At the PBEsol+DMFT level, a substitutional cobalt impurity at the ruthenium site in RuNi7 (space group Fm-3m) (1 in 4) shows a largest lasting moment of a d shell in the paramagnet of 1.455 μB and a largest instantaneous moment of a d shell of 1.789 μB.

According to PBEsol+DMFT, Ru substituting for Fe in Mg2Fe3P (space group R-3m) (1 in 12) (remark: not the ground state) has a largest lasting moment of a d shell in the paramagnet of 1.521 μB and a largest instantaneous moment of a d shell of 2.161 μB.

At the PBEsol+DMFT level, MnCoB2 (space group Pmc2_1) shows a largest lasting moment of a d shell in the paramagnet of 1.082 μB and a largest instantaneous moment of a d shell of 2.174 μB.

According to PBEsol+DMFT, antiperovskite MgCo3C has a largest lasting moment of a d shell in the paramagnet of 0.363 μB and a largest instantaneous moment of a d shell of 1.434 μB.

At the PBEsol+DMFT level, Ni substituting for Cu (site 2 of 2) in kesterite Cu2ZnGeS4 (space group I-4) (25% Ni) shows a largest lasting moment of a d shell in the paramagnet of 0.930 μB and a largest instantaneous moment of a d shell of 1.038 μB.

According to PBEsol+DMFT, Co2Pt3 (space group Fmmm) has a largest lasting moment of a d shell in the paramagnet of 1.434 μB, a largest instantaneous moment of a d shell of 1.855 μB and a mass enhancement of the quasiparticles of 2.944.

According to PBEsol+DMFT, the LaRhAsO(100) surface (space group P4/nmm) (8.2 Å film) has a largest lasting moment of a d shell in the paramagnet of 0.059 μB and a largest instantaneous moment of a d shell of 1.211 μB.

According to PBEsol+DMFT, RhSn (space group P6_3/mmc) has a largest lasting moment of a d shell in the paramagnet of 0.059 μB, a largest instantaneous moment of a d shell of 1.128 μB and a mass enhancement of the quasiparticles of 1.063.